DFT results

Calculations on Se-site F in 2H-WSe2 with r2SCAN+rVV10 with HSE06 band edges (remark: this method missed its lab check) yield a (+/0) defect level above the top of the valence band of 0.85 eV, a donor ionization energy (+/0) of 0.65 eV, an acceptor ionization energy (0/-) of 1.35 eV and a (0/-) defect level below the bottom of the conduction band of 0.15 eV.
With HSE06, we obtain for the adsorbed Cl atom on suspended single-layer penta-PdSe2 (remark: such values missed their lab check) a (+/0) defect level above the top of the valence band of 0.32 eV, a donor ionization energy (+/0) of 1.89 eV, a (+1/0) charge transition level relative to the vacuum level of -5.65 eV, an acceptor ionization energy (0/-) of 1.32 eV, a (0/-) defect level below the bottom of the conduction band of 0.90 eV and a (0/-1) charge transition level relative to the vacuum level of -4.66 eV.
With DD-RSH-CAM, we obtain for N-site Br in α-Si3N4 in P31c, trigonal (on the 6c site with 3 Si neighbours at a mean 1.73 Å) a (2+/0) defect level above the top of the valence band of 3.78 eV and a (2+/0) defect level below the bottom of the conduction band of 3.47 eV.
Calculations on P on S's site in zinc-blende ZnS in F-43m (in its lowest form at each charge) with HSE06 (remark: not checked against measurements) yield a (+/0) defect level above the top of the valence band of 0.65 eV, a pressure coefficient of ε(+1/0) − E_V of -94 meV/GPa and a d[E_C − ε(+1/0)]/dP of 157 meV/GPa.
With DD-RSH-CAM + a hydrogenic model with r2SCAN's band mass, we obtain for Al-site Mg in CuAu-I Ga0.5Al0.5As (an ordered alloy) (remark: this method missed its lab check) an acceptor ionization energy (0/-) of 0.04 eV and a (0/-) defect level below the bottom of the conduction band of 1.99 eV.
Calculations on interstitial Co in zinc-blende GaP in F-43m with HSE06 (remark: a lower state may be missing; less sure for a partly filled d or f shell; this method missed its lab check) yield a (+/0) defect level above the top of the valence band of 1.85 eV and a donor ionization energy (+/0) of 0.41 eV.
With DD-RSH-CAM, we obtain for In-site K in ZnInGaO4 in R3m, rhombohedral (remark: the host's gap may be too wide) an acceptor ionization energy (0/-) of 1.09 eV, a (0/-) defect level below the bottom of the conduction band of 3.38 eV, a (-/2-) defect level above the top of the valence band of 2.40 eV and a (-/2-) defect level below the bottom of the conduction band of 2.06 eV.
Calculations on Br on Se's site in free-standing monolayer GaSe with rev-vdW-DF2 (remark: such values missed their lab check) yield a (+/0) defect level above the top of the valence band of 1.48 eV, a donor ionization energy (+/0) of 0.38 eV, a (+1/0) charge transition level relative to the vacuum level of -4.54 eV, an acceptor ionization energy (0/-) of 1.59 eV, a (0/-) defect level below the bottom of the conduction band of 0.27 eV and a (0/-1) charge transition level relative to the vacuum level of -4.42 eV.